Computed values

We ran rVV10 on V$_2$O$_5$ (P$\bar{1}$) (+2% [100] uniaxial strain) and found that its b is 6.600 Å, its length of lattice vector c is 6.708 Å, its mass density is 3.227 g/cm3, its average distance from each atom to its closest neighbor is 1.685 Å, its longest O–X distance (X = first-shell neighbor) is 2.021 Å and its mean lateral strain ε$_{lat}$ is -0.270 %. Experimentally, unstrained V2O5 (Pmmn) has a density of 3.32 g/cm³ (293 K). We ran r²SCAN on Ca$_2$Si (Fm$\bar{3}$m) and found that its maximum zone-centre phonon frequency ω$_{max}$ of the modelled cell is 247.5 1/cm. We ran r²SCAN on Na2HgSnSSe3 (Cm) and found that its electron effective mass m* is 0.19 m0. When D022 VAl$_3$ (+2.25% shear, axes [100] and [001]) is calculated with HSE06, the calculated bandgap is 0.0 eV. We ran MS2 on AgAlSe$_2$ (P3m1) (remark: doubtful: it includes the strain energy of another functional's geometry) and found that its energy relative to the I$\bar{4}$2d phase is 61.07 meV atom⁻¹. When SrCdF$_4$ (I4$_1$/a) is calculated with r²SCAN (remark: doubtful), the direction-averaged hole mass m$_h$ (harmonic mean) is 2.914 m0. When MgPb2SnTe4 (P2/m) is calculated with r²SCAN (remark: without LO-TO splitting), the highest Γ-point phonon frequency is 160 1/cm. We ran PBEsol+DMFT on the tungsten hafnium molybdenum sulfide WHfMo2S8 (P-6m2) and found that its largest long-lived d-shell local moment in the paramagnetic state is 0.059 μB, its maximum equal-time d-shell moment is 1.737 μB and its mass enhancement m*/m is 1.008. When SrCaS2O8 (P-3m1) is calculated with PBEsol (remark: without LO-TO splitting), the highest Γ-point phonon frequency is 1180 1/cm. When Sc$_3$IrRuTl (I4/mmm) is calculated with LDA, the atomic volume is 18 Å³ per atom. When Ca$_3$InO (Pm$\bar{3}$m) is calculated with LAK, the formation energy is -1.5 eV atom⁻¹. We ran HSE06 on Hf$_2$NbAu (P4/mmm) and found that its DOS within ~0.2 eV of E$_F$ is 0.797 states/eV per atom and its mean Fermi velocity ⟨v$_F$⟩ is 4.732 10⁵ m/s.